hybrid DFT (HSE06) gives monoclinic Y2WO6 a computed minimum direct energy gap of 4.89 eV.

DFT (PBE) gives rhombohedral Li2MgIrGe [R3m] a volumetric mass density of 6.76 g/cm^3, a formation energy with respect to competing phases of 14 meV atom⁻¹, an atomisation energy per atom of 3.54 eV per atom and a total density of states (TDOS) at EF of 0.18 per eV per atom.

r2SCAN+rVV10 gives La5As2O10(N3) [C2/m] a computed minimum direct energy gap of 3.94 eV.

DFT (PBEsol) predicts that tetragonal Ba2Bi [I4/mmm] has an electron-phonon-coupling-weighted log-average phonon energy of 5.6 meV, a London penetration depth λL in the clean limit of 122 nm, a superconducting coherence length in the clean limit of 630 nm and a λep⟨(ħω)²⟩ of 20 meV².

DFT (r2SCAN) gives RaPt2O4 [P-1] (remark: the magnetic order is undecided) a magnetization M of 0.04 μB/atom.

DFT (r2SCAN) predicts that K2Cd3Tl [R-3m] has a flat-surface solar absorptance of 24 %, a LSPR quality factor −ε′/ε″ (λ = 800 nm) of 1.83, a R at 800 nm of 81 %, a daylight transmittance at a film thickness of 10 nm of 42 %, a polarization-dependent reflectance difference (800 nm) of 16 points and a second-highest principal plasma energy divided by the highest of 0.73.

DFT (r2SCAN) gives PdAu3Zn4 [Im-3m] a spectral bandwidth of optical hyperbolicity of 0.00 eV, a chroma √(a*² + b*²) of 19, a CIE 1976 lightness (L*) of 84, an a* of 17, a b* component in CIE L*a*b* color space of 9 and a smallest principal value of ħω_p of 8.12 eV.

r2SCAN+rVV10 gives monoclinic ThZrI4 [P21/m] a magnetization M of 0.00 μB/atom.

r2SCAN+rVV10 gives Ba2Zn [I4/mmm] a flat-surface solar absorptance of 43 %, a LSPR quality factor −ε′/ε″ (λ = 633 nm) of 0.69 and a R at 633 nm of 60 %.

DFT (LDA) gives hexagonal Cu2ZrSn [P63/mmc] a magnetization M of 0.00 μB/atom.

DFT (r2SCAN) predicts that orthorhombic RbGaSi2O6 [C2221] has a magnetization M of 0.00 μB/atom.

r2SCAN+rVV10 gives triclinic Re3Se4Cl [P-1] a mean atomic volume of 22.2 Å³/atom.